Computed values

[DFT (r2SCAN)] Nb2WMo (P4/mmm), neutral Nb monovacancy (VNb), relative to the pure elements, supercell of 32 atoms: formation enthalpy = 4.97 eV
[PBEsol+D3(BJ)] Bi3SbSTe5 (Cm), neutral Te monovacancy (VTe) (site 5 of 5), relative to the pure elements, supercell of 30 atoms (remark: doubtful: it includes the strain energy of another functional's geometry): formation enthalpy = 2.28 eV
[DFT (PBEsol)] Mo2SiGe3 (Cm), neutral Mo vacancy (next to 8 Ge and 2 Si), 36-atom cell, from the pure elements: formation enthalpy = 2.65 eV
[DFT (r2SCAN)] Ti2Cr2CN3 (R-3m), neutral antisite Cr on the Ti sublattice (CrTi), relative to the pure elements, supercell of 32 atoms: formation enthalpy = 2.26 eV